HISS run on V12Pt3As (space group Pmmm, No. 47) (remark: doubtful: the average over energy may be far from the value at the Fermi level itself, and can even change the other way) finished: density of states within about 0.4 eV of the Fermi level = 0.534 states/eV per atom
GGA-PBEsol run on Ag2CdGeSe2Te2(110) surface (space group Fmm2, No. 42), slab thickness = 9.2 Å finished: surface energy = 0.37 J/m2
GGA-PBEsol run on Sr2LaAg6, (10-10) film, about 14 Å thick ({11-20} on the underlying hexagonal axes), with Cd for the outermost Ag finished: work function = 3.58 eV
optB88-vdW run on TlNbOBr4 (space group C2, No. 5), isolated sheet, 2 monolayers finished: cleavage energy = 0.34 J/m2
r²SCAN run on Au4In4Sn3Sb (space group P1, No. 1) finished: lattice constant a = 4.638 Å, lattice constant b = 8.093 Å, lattice constant c = 8.378 Å
GGA-PBEsol run on TlHgInBr6 (space group P312, No. 149) finished: bulk modulus = 18 GPa
GAM run on Sr2Ca2La4In7Sn (space group Cm, No. 8), pair in the close arrangement (remark: doubtful: it includes the strain energy of another functional's geometry) finished: interaction energy of the pair (negative for attraction) = 0.035 eV
MACE-MPA-0 (machine-learned potential) run on SrCl4 (space group P-1, No. 2) finished: lowest optical phonon at the zone centre (negative if imaginary) = 34.85 cm⁻¹